GGA-PBEsol gives Si4CGe3 in Amm2 (+1.6% uniaxial strain along [010]) a computed E$_{g}$ of 0.00 eV.